Calculated properties

Task: estimate the r2SCAN+rVV10 result for an O atom (in C3H6O; bonded to C, and to Si of the surface) of reacted acetone (turned into C4H9O (with CH3 from the slab, on Si)) on silylated SiO2 (α-cristobalite, (101) face) with 2.4 –OSi(CH₃)₃ and 2.4 residual OH per nm² (coverage 0.61 per nm²) (remark: one of several forms of this termination; other products may be lower).
Answer: O-C bond distance 1.44 Å, length of the O-Si bond to the substrate 1.63 Å and vertical distance above the highest heavy atom of the adsorbate-free surface -0.6 Å

Q: What does r2SCAN+rVV10 give for an O atom (in C8H8O2Ru; bonded to C; one of 2 alike) of the adsorbed product of the step Ru(chd)(CO)3 → Ru(chd)(CO)2* + CO (chd = 1,3-cyclohexadiene) on hydroxylated alpha-phase Al2O3 (0001) with 15.3 × 10¹⁴ bridging OH groups per cm² (coverage 0.73 per nm²) (remark: the product may have lower forms)?
A: The O-C bond distance is 1.16 Å and the vertical distance above the highest heavy atom of the adsorbate-free surface is 2.8 Å.

Task: estimate the r2SCAN+rVV10 result for an O atom (bonded to C, and to Si of the surface; accepting an H bond from O) of intact adsorbed acetylacetone (enol) on bare β-Si3N4(0001) (coverage 0.67 per nm²) (remark: the surface is metastable, as it has a lower form; at best metastable, as a reacted form is lower).
Answer: O-C bond distance 1.52 Å, length of the O-Si bond to the substrate 1.70 Å, r(H···A) as hydrogen-bond acceptor from O–H 1.50 Å and vertical distance above the highest heavy atom of the adsorbate-free surface 1.2 Å